perovskite (CaTiO3)_8 containing 1 Ca-site La and 1 Ti-site Ga (one quasirandom arrangement, vanishing stress tensor, sp. gr. P1) was studied in r²SCAN+rVV10 (remark: not checked against measurements), where its mean bond distance around Ga equals 1.979 angstrom, its minimum Ga bond distance d_min equals 1.966 angstrom, its effective coordination number (ECN) of gallium equals 6, its maximum displacement d_max of Ga from its ideal site equals 0.03 angstrom and its maximum displacement d_max of O from its ideal site equals 0.48 angstrom.
hydrogen interstitial (H_i) in amorphous Ga-Zn oxide with Ga:Zn = 1:1 (simulation cell of 162 atoms, sample ID 6) was studied in HSE06 (relaxed in HSE06) + transition-state theory with r²SCAN prefactors (remark: a learned potential made the glass; the activation energy is too high, to judge by measurements), where its activation energy for defect diffusion (charge +1, 100–400 °C) equals 1.17 eV and its Arrhenius pre-exponential of the diffusivity as log10(D_0 in cm²/s), q = +1, T = 100–400 °C equals -2.0.
a 4-atom Ir cluster on bare RuAl(110) (unreacted with the surface) was studied in DFT (PBEsol) (remark: the same calculation in r2SCAN+rVV10 missed its lab check; a larger cell may hold a lower, longer shape), where its energy of the heaped or upright form less the flat-lying form equals 1.36 eV.
1/6[11-2](111) slip in Ag (space group Fm-3m) (ε_∥ = −2% (biaxial, in-plane, tension positive)) was studied in RPBE on r²SCAN geometries (remark: not checked against measurements), where its unstable stacking-fault energy, relaxed only along the normal equals 74.9 mJ/m² and its generalised stacking fault energy at complete slip, with relaxation restricted to the normal direction equals 11.0 mJ/m².
Within r²SCAN+rVV10 on rev-vdW-DF2 geometries, an ordered monolayer of the alcohol C4H10O (R-OH → RO* + H*, R = butyl, H* on a surface anion) on clean Cu2O(111) (3.23 molecules/nm², 1 per cell) (remark: not checked against measurements; a non-stoichiometric surface may be more stable; protons moved, so the layer isn't quite the equation's product; includes a rearrangement of the surface) is found to have a monolayer formation energy per molecule from the uncoated substrate and the vapor (negative values favorable) of -1.59 eV.
the gas-phase reaction between MoO2I2 and H2 yielding the addition product MoH(O)(OH)I2 was studied in transition-state theory with Eckart tunneling on CCSD(T)//ωB97X-D3(BJ) (remark: not checked against measurements; may be far slower at low pressure; its basis overbinds saddles with such heavy atoms, so the barrier is probably too low), where its log10 of the bimolecular rate constant in cm³/(molecule·s) at 100 °C (high-pressure limit) equals -35.7, its log10 of the bimolecular rate constant in cm³/(molecule·s) at 200 °C (high-pressure limit) equals -31.0, its log10 of the bimolecular rate constant in cm³/(molecule·s) at 300 °C (high-pressure limit) equals -27.7 and its log10 of the bimolecular rate constant in cm³/(molecule·s) at 400 °C (high-pressure limit) equals -25.4.
a single scandium adatom on the scandium/silicon-terminated (010) face of CrB-structured ScSi (ideal surface with the energetically preferred termination) was studied in RPBE (remark: the same calculation in r2SCAN missed its lab check on pure metals' adatoms; uses lower magnetic states in which it wasn't relaxed), where its migration barrier parallel to [001] equals 0.28 eV, its activation energy Q for [001] diffusion, formation plus migration, at exact stoichiometry and 300 °C equals 2.89 eV, its E_m (⊥ [001]) equals 0.55 eV and its E_a of diffusion ⊥ [001], formation energy included, stoichiometric crystal at 300 °C equals 3.16 eV.
CH3CH(CH3)NCHCNC(CH2)CH3* dissociation to CH3CH(CH3)NCHCNC(CH2)CH2* + H* at the (111) surface of nickel was studied in rev-vdW-DF2, where its length of the breaking C-H bond in the transition state equals 1.44 angstrom, its rigid-slab imaginary frequency at the first-order saddle point, given as a positive number equals 796 cm^-1, its net charge on the adsorbate at the saddle point (Bader partitioning) equals -0.93 e and its zero-point energy contribution to the forward activation barrier equals -0.13 eV.
Interstitial Cr in Ta3N5 (space group Cmcm) (with chemical potentials relative to the elements of -0.73 eV for Cr) was studied in r²SCAN with HSE06 band edges (remark: a lower state may be missing; not checked against measurements), where its ΔE_f(q = +4) with the Fermi energy at the VBM equals -4.03 eV, its ΔE_f(q = +3) with the Fermi energy at the VBM equals -3.60 eV, its ΔE_f(q = +2) with the Fermi energy at the VBM equals -2.49 eV, its ΔE_f(q = +1) with the Fermi energy at the VBM equals -0.40 eV, its ΔE_f(q = -2) with the Fermi energy at the VBM equals 7.11 eV and its defect formation energy at mid-gap equals -0.22 eV.
Within LAK, Ni2SnP (space group Pnma) (r²SCAN geometry, b < c < a setting) is found to have a ballistic-limit conductance per cross-sectional area, current crossing the (001) plane of 0.335 ×10¹⁵ S/m², a ballistic-limit conductance per cross-sectional area, current crossing the (100) plane of 0.388 ×10¹⁵ S/m², a ballistic-limit conductance per cross-sectional area, current crossing the (010) plane of 0.607 ×10¹⁵ S/m², a ballistic-limit conductance per cross-sectional area, current crossing the (110) plane of 0.616 ×10¹⁵ S/m², a ballistic-limit conductance per cross-sectional area, current crossing the (101) plane of 0.347 ×10¹⁵ S/m² and a ballistic-limit conductance per cross-sectional area, current crossing the (011) plane of 0.565 ×10¹⁵ S/m².
Within rev-vdW-DF2, the reaction CCH2CH2CH(O)CHC* + O* → CCH2CHCH(O)CHC* + OH* on Ru(0001) (remark: not checked against measurements) is found to have a reaction energy for separately adsorbed reactants and products of 1.12 eV.
one S-for-Si substitution 0.5 Å deep in tetragonal MoSi2(112) with Si termination was studied in rev-vdW-DF2 (remark: metastable, as a structure with a displaced host atom lies lower), where its h_S above the clean-surface top atomic plane equals -0.47 angstrom, its shift of S from its lattice site equals 0.07 angstrom, its nearest-neighbor S–Mo distance equals 2.50 angstrom, its nearest-neighbor S–Si distance equals 2.58 angstrom, its net charge on sulfur (Bader partitioning) equals -0.79 e and its max. host atom displacement equals 0.52 angstrom.
an intermediate of the gas-phase ligand exchange Ga(CH3)3 + AlH3 → GaH(CH3)2 + AlH2(CH3) (singlet, with both the old and the new bonds) was studied in ωB97X-D3(BJ), where its Ga-C bond length (bond that breaks during the reaction) equals 2.23 angstrom, its MBO of the Ga–C bond that breaks in the reaction equals 0.47, its Al-H bond length (bond that breaks during the reaction) equals 1.73 angstrom, its MBO of the Al–H bond that breaks in the reaction equals 0.47, its distance between the Ga and H atoms that become bonded in the reaction equals 1.74 angstrom and its Mayer bond order (MBO) of the Ga–H bond created during the reaction equals 0.44.
Be:ZrO2 in the antipolar Pbca phase, 9.38 cation% Be, with compensating V_O on 4.69% of O sites (σ = 0, single SQS configuration, Zr29Be3O61) was studied in r²SCAN+rVV10 (remark: not checked against measurements), where its theoretical energy band gap (counting any defect levels) equals 4.13 eV.
Within r²SCAN-D4//ωB97X-D3(BJ), the gas-phase protolysis InCl3 + HCOOH → In(HCOO)Cl2 + HCl is found to have a molar reaction enthalpy Δ_rH at T = 298 K of -6.3 kJ/mol.
V_Ga-Sn_Ga in wurtzite GaN (space group P63mc) (charge -1, spin 1/2, about C1 symmetry, nucleus: Ga with 4 N at 1.95 Å, 3.48 Å from the atom with the most spin) was studied in DD-PBE0 on HSE06 geometries, where its ⁶⁹Ga nuclear quadrupole coupling eQV_zz/h equals 2.10 MHz and its spin density integrated over the atom's Voronoi cell equals -0.001 electrons.
Within LAK on r²SCAN geometries, an H atom (neighbours Ga at 1.58 Å (which has 2 O); nearest O at 2.26 and 2.66 Å) at an O vacancy holding one H (charge 0; as H on metal; the missing O was bonded to 2 Ga; nearest metals Ga at 1.2 Å, Ga at 2.2 Å, Ga at 3.2 Å, Ga at 3.5 Å and Ga at 3.5 Å) in amorphous Ga2O3 (remark: a learned potential made the glass; this form is never the stable one in HSE06) is found to have an atomic s spin population ρ_s in the PAW sphere of 0.075 electrons.
Within DD-r²SCAN, Cu_Hf in monoclinic HfO2 (space group P21/c) (overall spin moment 1 μB when the defect charge is -2, 0 μB when it is -3) (remark: such values missed their lab check) is found to have a lattice relaxation energy in charge state -2, starting from the relaxed structure of charge state -3 of 1.12 eV, a Huang–Rhys factor on the q = -2 potential energy surface, starting from the q = -3 structure of 25, an effective vibrational quantum ħΩ at charge -2 along the generalized coordinate Q between charge states -2 and -3 of 38 meV, a lattice relaxation energy in charge state -3, starting from the relaxed structure of charge state -2 of 1.13 eV, a Huang–Rhys factor on the q = -3 potential energy surface, starting from the q = -2 structure of 28 and an effective vibrational quantum ħΩ at charge -3 along the generalized coordinate Q between charge states -2 and -3 of 34 meV.
Randomly distributed substitutional Nb on Si sites in NbSi2 (space group P6222) (18% of Si sites, equivalent to 12.2 per 100 total lattice sites, no thermal vibrations, isotropic average) was studied in r²SCAN + Kubo-Greenwood on PBEsol geometries (remark: not checked against measurements), where its residual resistivity ρ_0 equals 200 μΩ·cm and its concentration-normalised residual resistivity of the defects equals 16 μΩ cm per % of sites.
Within ωB97M-V//ωB97X-D3(BJ), the product adduct in the gas-phase ligand-exchange reaction of WBr5 with Si2H6 to give WHBr4 and SiH3SiH2Br (doublet spin state) (remark: not checked against measurements; strong spin-orbit coupling is left out) is found to have a H_rel (298 K, separated reactants as zero) of -39.8 kJ/mol.
Within ωB97M-V//r²SCAN+rVV10, HfCl4 adsorbed on a full inhibitor layer of aniline (bound by aniline + OH* → C6H6N* + H2O; 2.3 per nm²), less one molecule per cell, on hydroxylated ZrO2(-111) in the monoclinic phase, with 4.5 bridging OH/nm² (1.33 nm² of surface per supercell) (remark: not checked against measurements; includes a rearrangement of the surface) is found to have a molecular adsorption energy (negative if bound) of -3.19 eV.
Within r2SCAN meta-GGA, Li on C's site in C (space group Fd-3m) (in its lowest form at each charge) (remark: the spin is unsure) is found to have a relaxation volume for q = +1, E_F at the VBM of 5.7 Å^3, a relaxation volume (charge state +1, electron reservoir at the CBM) of 6.5 Å^3, a ∂E^f/∂ε_biax, (001) plane, tensile ε > 0, q = +1, E_F = VBM of -284 meV/%, a lowest slope of formation energy vs. tensile strain among defect orientations, uniaxial stress along [110], charge +1, Fermi level at the valence band maximum of -200 meV/% and a maximum strain derivative of the defect formation energy over orientations, uniaxial tension along [110], charge state +1, Fermi level at the VBM of -80 meV/%.
The reaction Si-F + HF → Si-F + HF of one molecule with one Si-F bond in FSG (SiOF) with 7 at.% F (modeled as Si36F8O68) (at one 1.58 Å bond picked for a low transition state, with the attacked Si bonded to F at 1.58, O at 1.60, O at 1.61 and O at 1.61 Å, and the leaving F to Si at 1.58 Å, the 1st of 2 such) was studied in PBE0-D3(BJ) on r²SCAN+rVV10 geometries (remark: not checked against measurements; the glass is a bond-switching model), where its energy of the pre-reaction complex relative to the gas-phase molecule and the bare glass equals -0.33 eV.
Within harmonic transition-state theory on optB88-vdW//rev-vdW-DF2, the reaction AlH(CH3)2* → Al(CH3)2* + H* on Al/Ni-terminated NiAl(110) precovered with 12.8 Al per nm² (0.94 nm² cell) (remark: the same calculation in rev-vdW-DF2 missed its lab check on clean surfaces' barriers; an adsorbed state may be short-lived; the surface itself rearranges) is found to have a log10 k_b (s⁻¹ per site, unit coverages) at 300 °C of 13.1.